DFT results

formula & case & functional & remark & F 1s core ionization energy (relative to the vacuum level of the surface with no adsorbate, calibrated using one experimental peak) [eV] \\
\hline
(001)-oriented monoclinic HfO$_{2}$ after surface hydroxylation (7.6 × 10¹⁴ OH/cm² in bridging sites) & F atom (bonded to Xe, and to Hf of the surface) of intact adsorbed XeF2, adsorbed at an areal density of 0.95/nm² & r2SCAN ΔSCF on r2SCAN+rVV10 geometries & its lab check passed, but had no case like this; at best metastable, as a reacted form is lower; less sure, as electrons probably drifted into a level that the hole pulls down & 690.65 \\